1. Sr3Cr2TiO9 (space group C2): r²SCAN+U and PBEsol+U (remark: signs depend on the cell's orientation) piezoelectric matrix element e34 (stress-charge form) 0.16 C m⁻², piezoelectric matrix element e36 (stress-charge form) 0.05 C m⁻²
2. ZnMnFe4O8 (space group F-43m): r²SCAN+U and HSE06 (remark: signs depend on the cell's orientation) piezoelectric matrix element e14 (stress-charge form) 0.13 C m⁻²
3. LaMg2H7 (space group P4_12_12): r2SCAN (remark: signs depend on the cell's orientation) piezoelectric matrix element e14 (stress-charge form) -0.06 C m⁻²
4. La3MnGaS7 (space group P63): r²SCAN and HSE06 (remark: signs depend on the cell's orientation) piezoelectric matrix element e14 (stress-charge form) 0.05 C m⁻², piezoelectric matrix element e15 (stress-charge form) -0.11 C m⁻², piezoelectric matrix element e31 (stress-charge form) -0.19 C m⁻², piezoelectric matrix element e33 (stress-charge form) 1.77 C m⁻²
5. Ca3Fe2TiO8 (space group P2_1): r²SCAN+U and HSE06 (remark: signs depend on the cell's orientation) piezoelectric matrix element e34 (stress-charge form) 0.16 C m⁻², piezoelectric matrix element e36 (stress-charge form) 0.01 C m⁻²
6. C2H14Mn2N2O10P2 (space group P1): r²SCAN+U+rVV10 and HSE06 (remark: signs depend on the cell's orientation) piezoelectric matrix element e31 (stress-charge form) -0.02 C m⁻², piezoelectric matrix element e32 (stress-charge form) 0.08 C m⁻², piezoelectric matrix element e33 (stress-charge form) 0.10 C m⁻², piezoelectric matrix element e34 (stress-charge form) -0.01 C m⁻², piezoelectric matrix element e35 (stress-charge form) -0.11 C m⁻², piezoelectric matrix element e36 (stress-charge form) -0.02 C m⁻²
7. SrLaMnNbO6 (space group Pc): r²SCAN+U and HSE06 (remark: signs depend on the cell's orientation) piezoelectric matrix element e11 (stress-charge form) -0.30 C m⁻², piezoelectric matrix element e12 (stress-charge form) -0.08 C m⁻², piezoelectric matrix element e13 (stress-charge form) -0.07 C m⁻², piezoelectric matrix element e15 (stress-charge form) 0.21 C m⁻², piezoelectric matrix element e24 (stress-charge form) -0.40 C m⁻², piezoelectric matrix element e26 (stress-charge form) -0.19 C m⁻²
8. Cd3O2S (space group Cc): r2SCAN (remark: signs depend on the cell's orientation) piezoelectric matrix element e11 (stress-charge form) 0.55 C m⁻², piezoelectric matrix element e12 (stress-charge form) -0.58 C m⁻², piezoelectric matrix element e13 (stress-charge form) -0.06 C m⁻², piezoelectric matrix element e15 (stress-charge form) 0.37 C m⁻², piezoelectric matrix element e24 (stress-charge form) 0.39 C m⁻², piezoelectric matrix element e26 (stress-charge form) -0.57 C m⁻²
9. Cu3TeS3Cl (space group R3m): r2SCAN (remark: signs depend on the cell's orientation) piezoelectric matrix element e15 (stress-charge form) 0.12 C m⁻², piezoelectric matrix element e22 (stress-charge form) 0.08 C m⁻², piezoelectric matrix element e31 (stress-charge form) 0.04 C m⁻², piezoelectric matrix element e33 (stress-charge form) 0.14 C m⁻²
10. Na3VO4·3H2O (space group R3): r2SCAN (remark: signs depend on the cell's orientation) piezoelectric matrix element e11 (stress-charge form) -0.14 C m⁻², piezoelectric matrix element e14 (stress-charge form) 0.03 C m⁻², piezoelectric matrix element e15 (stress-charge form) -0.30 C m⁻², piezoelectric matrix element e22 (stress-charge form) -0.27 C m⁻², piezoelectric matrix element e31 (stress-charge form) -0.36 C m⁻², piezoelectric matrix element e33 (stress-charge form) -0.44 C m⁻²
11. ZnBeTe2 (space group Cm): r²SCAN+rVV10 and r²SCAN (remark: signs depend on the cell's orientation) piezoelectric matrix element e31 (stress-charge form) 0.07 C m⁻², piezoelectric matrix element e32 (stress-charge form) -0.03 C m⁻², piezoelectric matrix element e33 (stress-charge form) 0.00 C m⁻², piezoelectric matrix element e35 (stress-charge form) 0.02 C m⁻²
12. MgAl6O10 (space group Cm): r2SCAN (remark: signs depend on the cell's orientation) piezoelectric matrix element e11 (stress-charge form) -0.06 C m⁻², piezoelectric matrix element e12 (stress-charge form) 0.05 C m⁻², piezoelectric matrix element e13 (stress-charge form) -0.04 C m⁻², piezoelectric matrix element e15 (stress-charge form) -0.01 C m⁻², piezoelectric matrix element e24 (stress-charge form) 0.01 C m⁻², piezoelectric matrix element e26 (stress-charge form) 0.04 C m⁻²